Within DFT-PBEsol, the ZrTi₂N₂O (110) surface (I4mm, no. 107) (10.9 Å thick film) is found to have a near-Fermi-level density of states (DOS, window half-width ≈ 0.2 eV) of 0.422 states/eV per atom.
Within DFT-PBEsol, the ScNb₂VB₄ (010) surface (Amm2, no. 38) (8.3 Å thick film) is found to have a near-Fermi-level density of states (DOS, window half-width ≈ 0.2 eV) of 0.709 states/eV per atom.
The (11-20) surface of TaInSe2 (P-6m2) (6.8 Å film) was studied in DFT-PBE, where its near-Fermi-level density of states (DOS, window half-width ≈ 0.2 eV) equals 0.438 states/eV per atom.
CoNiAl₂ (P4/mmm, no. 123) was studied in DFT-PBE, where its near-Fermi-level density of states (DOS, window half-width ≈ 0.2 eV) equals 0.464 states/eV per atom, its mean magnitude of the group velocity on the Fermi surface equals 4.896 10⁵ m/s, its near-E_F spin polarization equals 22.40 % and its maximum local spin moment equals 0.543 μ_B.
Within DFT-PBE, the Fe₂Ni (0001) surface (P3̄m1, no. 164) (4.9 Å thick film) is found to have a near-Fermi-level density of states (DOS, window half-width ≈ 0.2 eV) of 0.887 states/eV per atom, a near-E_F spin polarization of -65.94 % and a maximum local spin moment of 2.942 μ_B.
Within r2SCAN+rVV10, a (001) film of Cu (roughly 14 angstroms thick) (remark: doubtful) is found to have a near-Fermi-level density of states (DOS, window half-width ≈ 0.2 eV) of 0.305 states/eV per atom.
Fe₄Co (I4/mmm, no. 139) was studied in DFT-PBE, where its near-Fermi-level density of states (DOS, window half-width ≈ 0.2 eV) equals 0.580 states/eV per atom, its near-E_F spin polarization equals 13.46 % and its maximum local spin moment equals 2.618 μ_B.
Within DFT-PBE, the TiMoN₂ (101̄0) surface (P3̄m1, no. 164) (7.4 Å thick film) is found to have a near-Fermi-level density of states (DOS, window half-width ≈ 0.2 eV) of 0.594 states/eV per atom.
The (110) surface of Li2AgAl (F-43m) (8.8 Å film) was studied in DFT-PBE, where its near-Fermi-level density of states (DOS, window half-width ≈ 0.2 eV) equals 0.309 states/eV per atom.
the rutile VO₂ (001) surface (5.6 Å thick film) was studied in WC, where its near-Fermi-level density of states (DOS, window half-width ≈ 0.2 eV) equals 0.467 states/eV per atom, its near-E_F spin polarization equals 99.21 % and its maximum local spin moment equals 1.095 μ_B.
Nb₃CN₂ (Immm, no. 71) was studied in DFT-PBEsol, where its near-Fermi-level density of states (DOS, window half-width ≈ 0.2 eV) equals 0.412 states/eV per atom.
Li₂AgPd (Fm3̄m, no. 225) was studied in DFT-PBE, where its near-Fermi-level density of states (DOS, window half-width ≈ 0.2 eV) equals 0.219 states/eV per atom and its mean magnitude of the group velocity on the Fermi surface equals 9.493 10⁵ m/s.
Within DFT-PBEsol, LiRh (P-6m2) is found to have a near-Fermi-level density of states (DOS, window half-width ≈ 0.2 eV) of 0.764 states/eV per atom and a mean magnitude of the group velocity on the Fermi surface of 4.361 10⁵ m/s.
Within rev-vdW-DF2, a sheet of NbWS₄ (Cm, no. 8) (2-layer) is found to have a near-Fermi-level density of states (DOS, window half-width ≈ 0.2 eV) of 0.464 states/eV per atom.
the Na₂CdSi (110) surface (F4̄3m, no. 216) (4.9 Å thick film) was studied in DFT-r2SCAN (remark: doubtful), where its near-Fermi-level density of states (DOS, window half-width ≈ 0.2 eV) equals 0.070 states/eV per atom.
the α-Ti (112̄0) surface (P6₃/mmc, no. 194) (10.3 Å thick film) was studied in DFT-r2SCAN (remark: doubtful), where its near-Fermi-level density of states (DOS, window half-width ≈ 0.2 eV) equals 0.907 states/eV per atom.